DFT results

Crystal	Space group	System	Theory	Result
In3PS3	Pmn21	-	r²SCAN+rVV10	atomic volume 26.2 A^3/atom
Mn2SnSe4	Pnma	-	r²SCAN+rVV10	atomic volume 24.3 A^3/atom
RbPbRhCl6	P312	-	r²SCAN+rVV10 shifted to the HSE06 gap	static refractive index n(0) 1.86; high-frequency dielectric constant 3.46; 589 nm refractive index 1.92; birefringence Δn at long wavelengths 0.061; birefringence (λ = 589 nm) 0.070; Abbe's number 20
RbLiInF5	C2/c	-	r2SCAN	hole effective mass at 10° from the normal to the bc plane 5.5 mₑ
CuU3O10	P-1	-	r2SCAN	ΔE to next VB (same spin) 0.21 eV
Mg4IrPdIn2	P-6m2	-	r2SCAN	5d orbital population per Ir atom (occupied states) 8.5; occupied Ir 5d band centre relative to EF -2.28 eV; 4d orbital population per Pd atom (occupied states) 9.5; occupied Pd 4d band centre relative to EF -3.34 eV; 5s orbital population per In atom (occupied states) 1.4; occupied In 5s band centre relative to EF -5.85 eV
orthorhombic AgSCN	Pnnm	-	r2SCAN	Vzz(Ag) -8.55 ×10²¹ V/m²; η of the EFG at Ag 0.70; Vzz(C) -2.87 ×10²¹ V/m²; η of the EFG at C 0.03; Vzz(N) -3.96 ×10²¹ V/m²; η of the EFG at N 0.07
La3CrSe6	Pnnm	-	r²SCAN+rVV10	nearest-neighbour Cr–Se distance 2.49 Å; nearest-neighbour La–Se distance 2.97 Å
HfPdAl	Pnma	-	r2SCAN	imaginary part of the interband dielectric function at 3 eV 9.1; imaginary part of the interband dielectric function at 5 eV 9.3
In3O4F	Cc	-	r²SCAN shifted to the HSE06 gap	index of refraction for 589 nm light polarized perpendicular to the bc-plane 1.94; index of refraction for b-polarized light (589 nm) 1.98; refractive index along the c axis at 589 nm 1.99
C12H18N8O6	P-1	-	r²SCAN+rVV10	elastic stiffness C45 0.4 GPa; elastic stiffness C46 -0.4 GPa; elastic stiffness C56 -0.9 GPa
Rb2YNpTe4	P2/m	-	r²SCAN+rVV10	energy above hull (E_hull) 3 meV atom⁻¹; cohesive energy (E_coh) 4.16 eV atom⁻¹; theoretical density 5.53 g cm⁻³; spin-orbit-corrected formation energy per atom -1.508 eV atom⁻¹
Ti2RuPdSb2	I-42d	99Ru Mössbauer parameters	r2SCAN	ruthenium isomer shift referenced to metallic ruthenium -0.24 mm/s; quadrupole coupling eQV_zz at the Ru site 0.06 mm/s; Vzz(Ru) 0.73 ×10²¹ V/m²; η of the EFG at Ru 0.00
SrRhAsF	P4/nmm	-	r2SCAN	lightness (L*) 66; redness (a*) -11; CIELAB yellow-blue coordinate b* 5; metric chroma C*ab 12
In3SbS2	Pmn21	-	r²SCAN+rVV10	imaginary part of the interband dielectric function at 0.5 eV 22; imaginary part of the interband dielectric function at 0.75 eV 17; imaginary part of the interband dielectric function at 1 eV 13; imaginary part of the interband dielectric function at 1.25 eV 11; imaginary part of the interband dielectric function at 1.5 eV 14; imaginary part of the interband dielectric function at 2 eV 12
Na3CrV3Se8	R-3m	-	r2SCAN	nearest-neighbour Cr–Se distance 2.56 Å; nearest-neighbour V–Se distance 2.56 Å; nearest-neighbour Na–Se distance 2.95 Å